Computed values

- beta-Si3N4 (P63/m), Se on N's site, on the N site with 3 Si neighbours at a mean 1.74 Å, net spin 1 μB at charge -2 and 0 μB at charge -3: HSE06 (remark: it has rearranged away from the named sites; one charge is never the lowest (negative U)) mass-weighted displacement ΔQ between the charge states (-2/-3) 7.07 amu^½ Å, largest displacement of an atom between the charge states (-2/-3) 0.59 Å
- monoclinic hafnium oxide (P2₁/c, no. 14), sodium substitutional on hafnium, net spin 0 μB at charge -1 and 1 μB at charge -2: DD-r2SCAN (remark: one charge is never the lowest (negative U)) mass-weighted displacement ΔQ between the charge states (-1/-2) 7.03 amu^½ Å, largest displacement of an atom between the charge states (-1/-2) 1.51 Å
- 4H-SiC (P63mc), interstitial Ta, net spin 1 μB at charge +4 and 0 μB at charge +3: HSE06 (remark: the same atoms are lower as another defect; an unsure charge correction) mass-weighted displacement ΔQ between the charge states (+4/+3) 2.46 amu^½ Å, largest displacement of an atom between the charge states (+4/+3) 0.15 Å
- α-quartz silica (P3₂21, no. 154), copper substitutional on silicon, net spin 3 μB at charge 0 and 2 μB at charge -1: HISS mass-weighted displacement ΔQ between the charge states (0/-1) 3.07 amu^½ Å, largest displacement of an atom between the charge states (0/-1) 0.23 Å
- diamond cubic Si (Fd-3m), Zn on Si's site next to interstitial Ni, net spin 2 μB at charge 0 and 1 μB at charge -1: HSE06 (remark: the spin is unsure) mass-weighted displacement ΔQ between the charge states (0/-1) 1.81 amu^½ Å, largest displacement of an atom between the charge states (0/-1) 0.15 Å
- wurtzite gallium nitride, zinc substitutional on gallium, net spin 1 μB at charge 0 and 0 μB at charge -1: HISS mass-weighted displacement ΔQ between the charge states (0/-1) 2.46 amu^½ Å, largest displacement of an atom between the charge states (0/-1) 0.23 Å
- InGaZnO4 (P2/m), Sn on Ga's site next to a vacancy of O, with its cations ordered, on the O site with 2 Ga + 2 Zn neighbours at a mean 1.99 Å, net spin 1 μB at charge +2 and 0 μB at charge +1: r2SCAN (remark: one charge is never the lowest (negative U); the pair isn't bound at some charges) mass-weighted displacement ΔQ between the charge states (+2/+1) 3.68 amu^½ Å, largest displacement of an atom between the charge states (+2/+1) 0.21 Å